Calculations on In3Ga2P5 (space group I-4m2, No. 119) with PBEsol yield a bulk modulus K of 73 GPa. With HSE06, we obtain for V3SnC2 (space group P6_3/mmc, No. 194) a bulk modulus K of 203 GPa. With PBEsol, we obtain for CaAg3Ge (space group P4mm, No. 99) a bulk modulus K of 70 GPa. Calculations on Ba2MgTe2F2 (space group P-4m2, No. 115) with PBEsol yield a bulk modulus K of 42 GPa. With PET-OMat-S (machine-learned potential), we obtain for Mo8CrW (space group P-1, No. 2) a bulk modulus K of 247 GPa. Calculations on ScInN2 (space group R3m, No. 160) with PBEsol yield a bulk modulus K of 142 GPa. With SevenNet-0 (machine-learned potential), we obtain for MgCd2ZnS4 (space group Pm, No. 6) a bulk modulus K of 55 GPa. Calculations on Sr3BaS4 (space group Cmmm, No. 65) with PBEsol yield a bulk modulus K of 51 GPa. Calculations on AlGaSe5 (space group I-4) with PBEsol yield a bulk modulus K of 26 GPa. With HSE06, we obtain for ZrAg5Sb (space group P4/mmm, No. 123) a bulk modulus K of 78 GPa. With PET-OMat-S+D3(BJ) (machine-learned potential), we obtain for Sr6Sb2AsBr3 (space group C2/m, No. 12) a bulk modulus K of 25 GPa. With PET-OMat-S (machine-learned potential), we obtain for Cs3LaLu2S6 (space group Cm, No. 8) a bulk modulus K of 39 GPa. Calculations on BaBe2P2 (space group I4/mmm, No. 139) with PBEsol yield a bulk modulus K of 72 GPa. Calculations on BaSr2NiO4 (space group C2/c, No. 15) with PET-OMat-S (machine-learned potential) yield a bulk modulus K of 76 GPa. Calculations on Cd3Zn2Se2Te3 (space group R3m) with PBEsol yield a bulk modulus K of 47 GPa. With MACE-MPA-0 (machine-learned potential), we obtain for Na2TlInI4 (space group P2/m) a bulk modulus K of 15 GPa.